DFT results

BaPH (R3m); GGA-PBEsol; direction-averaged hole mass m_h (harmonic mean): 0.323 m0; G_VRH: 19.40 GPa; aggregate Young's modulus Y (VRH): 49.26 GPa; elastic stiffness constant C11: 67.10 GPa; elastic stiffness constant C12: 24.72 GPa